First-principles data

With PBEsol, we obtain for hexagonal Zr$_2$TiN (P6$_3$/mmc, hexagonal) a C33 of 253.3 GPa, a C44 of 56.61 GPa, a ν$_H$ of 0.288, a longitudinal sound speed in the polycrystalline material of 6.133 km s⁻¹, a speed of sound (shear waves, polycrystal) of 3.347 km s⁻¹ and an elastic-constant Debye temperature T$_D$ of 437.9 K. Calculations on orthorhombic LaPtSiGe (Amm2, orthorhombic) with r2SCAN yield a heat of formation of -1.06 eV atom⁻¹. Calculations on hexagonal Mg$_2$LaZnP$_3$ (P6$_3$/mmc, hexagonal) with HISS yield a calculated largest E$_g$ near the Fermi energy of 1.336 eV and a calculated E$_{LUMO}$ − E$_{HOMO}$ of 1.336 eV. With HSE06, we obtain for a (100)-oriented tetragonal Ca$_6$AuAg surface (I4/mmm, tetragonal) (slab thickness = 13.0 Å) (remark: doubtful: it includes the strain energy of another functional's geometry) a surface energy of 0.50 J/m2.